Calculated properties

Rh substituting for Ir in Ir4Cu3O12 (Im-3) (1 in 8) was studied in DFT (PBEsol), where its D(E) averaged from about 0.4 eV below to about 0.4 eV above EF equals 0.742 states/eV per atom and its highest spin magnetic moment among all atomic sites equals 0.108 μ_B.
Within DFT (PBEsol), tetragonal In2ScY2 (P4/mbm, No. 127) is found to have a B0 of 65 GPa.
a hexagonal Mo3BaSe3(10-10) slab (P63/m, No. 176) (t_film = 7.7 Å) was studied in optB86b-vdW (remark: doubtful: it includes the strain energy of another functional's geometry), where its surface energy σ equals 0.52 J m⁻².
Within DFT (PBEsol), TlSe-type InGaTe2 (I4/mcm) is found to have a B0 of 30 GPa.
Within vdW-DF, a hexagonal MnSr3N3(0001) slab (P63/m, No. 176) (t_film = 13.0 Å) is found to have a D(E) averaged from about 0.2 eV below to about 0.2 eV above EF of 0.412 states/eV per atom, a spin polarisation of the electronic states near the Fermi level of 75.45 % and a highest spin magnetic moment among all atomic sites of 1.201 μ_B.
Within r2SCAN+rVV10, monoclinic SnReMo2S8 (Cm, No. 8) is found to have a D(E) averaged from about 0.4 eV below to about 0.4 eV above EF of 0.095 states/eV per atom.
monoclinic Al5Ni2 (C2/c, No. 15) was studied in DFT (PBEsol), where its cell parameter a equals 12.69 angstrom, its lattice parameter b equals 4.723 angstrom, its unit-cell edge length c equals 6.765 angstrom, its D_calc equals 4.227 g/cm³, its mean NN distance equals 2.386 angstrom and its angle between the a and c axes of the conventional cell equals 102.2 deg.
The W_Ti defect (8-fold site) in hexagonal Ti5Ge3 (P63/mcm, No. 193) (1-in-20 replacement) was studied in DFT (PBEsol), where its substitution energy equals 1.03 eV.
Within DFT (LDA), the Li_i^{0} defect in monoclinic Ge8S3Te5 (Cm, No. 8) (supercell size: 32 atoms, reference: pure elements) (remark: doubtful: it includes the strain energy of another functional's geometry) is found to have a defect formation energy of -0.56 eV.
The (11-20) surface of CaLa2Ir (R-3m) (4.1 Å film) was studied in HSE12+SOC, where its work function Φ equals 2.73 eV.
an orthorhombic CoMoNbTi(100) slab (Imm2, No. 44) (t_film = 6.4 Å) was studied in DFT (r2SCAN) (remark: doubtful: it includes the strain energy of another functional's geometry), where its surface energy σ equals 2.49 J m⁻².
Within hybrid DFT (HSE06), orthorhombic CuMn3O4 (Fmmm, No. 69) is found to have a D(E) averaged from about 0.4 eV below to about 0.4 eV above EF of 0.099 states/eV per atom, a spin polarisation of the electronic states near the Fermi level of -96.72 % and a highest spin magnetic moment among all atomic sites of 3.139 μ_B.
The v_O^{0} defect (next to 3 Ca and 3 V) in monoclinic VCa2O3 (C2/m, No. 12) (48-atom host supercell) was studied in optB88-vdW, where its total spin moment per cell equals 0.000 μ_B and its highest spin magnetic moment among all atomic sites equals 2.428 μ_B.
monoclinic Zr3Ba2O8 (C2/m, No. 12) was studied in rigid-ion Morse (force field), where its shear modulus (VRH average) equals 33.51 GPa, its E_VRH equals 89.73 GPa, its Poisson's ratio (Hill) equals 0.339, its vL (polycrystal) equals 5.216 km/s, its polycrystalline shear wave velocity equals 2.576 km/s and its θD^el equals 334.1 K.
Within DFT (PBEsol), the V_Ba^{0} defect in cubic SrBaSi (F-43m, No. 216) (supercell size: 24 atoms, reference: pure elements) is found to have a defect formation energy of 2.09 eV.
The In_Al defect in tetragonal AlFe2W (P4/mmm, No. 123) (1-in-8 replacement) was studied in DFT (PBEsol), where its D(E) averaged from about 0.4 eV below to about 0.4 eV above EF equals 0.876 states/eV per atom, its spin polarisation of the electronic states near the Fermi level equals 40.30 %, its total spin moment per cell equals 7.686 μ_B and its highest spin magnetic moment among all atomic sites equals 0.646 μ_B.
Within DFT (LDA), Hg6Te5Se (Pm) (remark: doubtful: it includes the strain energy of another functional's geometry) is found to have a ΔE_mix vs. R3m HgSe and R3m HgTe of 7.661 meV/atom.
Within DFT (LDA), a rhombohedral Pd3Te4(10-11) slab (R-3m, No. 166) (t_film = 3.5 Å) is found to have a D(E) averaged from about 0.2 eV below to about 0.2 eV above EF of 0.371 states/eV per atom.
SrCuF4 (I4/mcm) was studied in MN15 (remark: doubtful), where its computed largest energy gap near the Fermi level equals 6.783 eV.
C49 titanium disilicide was studied in hybrid DFT (HSE06), where its D(E) averaged from about 0.4 eV below to about 0.4 eV above EF equals 0.213 states/eV per atom.
tetragonal In4Ir5Fe (P4/mmm, No. 123) was studied in r2SCAN-L, where its total magnetic moment per atom equals 0.41 Bohr magnetons per atom.
an orthorhombic Zn3CdMgTe5(100) slab (Imm2, No. 44) (t_film = 6.6 Å) was studied in DFT (LDA), where its surface energy σ equals 0.46 J m⁻².
orthorhombic Mn3Rb2Se4 (Ibam, No. 72) was studied in DFT (r2SCAN) (remark: not the ground state), where its cell parameter a equals 6.214 angstrom, its lattice parameter b equals 11.85 angstrom and its unit-cell edge length c equals 14.27 angstrom.
tetragonal Pt2Ta (I4/mmm, No. 139) was studied in DFT (r2SCAN), where its D(E) averaged from about 0.2 eV below to about 0.2 eV above EF equals 0.376 states/eV per atom and its mean carrier speed at the Fermi energy equals 5.543 10⁵ m/s.
a tetragonal CuTaTi(100) slab (P4/nmm, No. 129) (t_film = 9.5 Å) was studied in HSEsol, where its work function Φ equals 3.57 eV.
Within DFT (r2SCAN), the Mn_Ti defect in trigonal IrTiSi (P31m, No. 157) (1-in-9 replacement) is found to have a cell parameter a of 6.279 angstrom, a unit-cell edge length c of 3.791 angstrom, an average bond length at the dopant site (15 nearest neighbors) of 2.922 angstrom and a ΔV_atom/V_atom of -0.245 %.
The Pb_Ga defect in L21 GaCo2Fe (1-in-8 replacement) was studied in DFT (PBEsol), where its substitution energy equals 2.61 eV.
Within hybrid DFT (HSE06), monoclinic CaSr3CdO5 (Cm, No. 8) is found to have a computed Eg of 3.97 eV.
Within DFT (PBEsol), tetragonal Ni8CoFeMn10 (I4/m, No. 87) is found to have an E_form of 0.06 eV atom⁻¹.
Within r2SCAN+D3(BJ)-ATM, tetragonal vanadium(III) oxyfluoride (P41212, No. 92) is found to have a volume of 10.8 Å3/atom.
Within DFT (PBEsol), the V_Ge^{0} defect in trigonal SnGeSi6 (P3m1, No. 156) (32-atom host supercell) is found to have a D(E) averaged from about 0.4 eV below to about 0.4 eV above EF of 0.178 states/eV per atom.
A vanadium substitutional on selenium in monoclinic Li4SeO5 (C2/c, No. 15) (1-in-4 replacement) was studied in DD-RSH-CAM, where its computed E_gap (HOMO-LUMO) equals 4.540 eV, its total spin moment per cell equals 1 μ_B and its highest spin magnetic moment among all atomic sites equals 0.702 μ_B.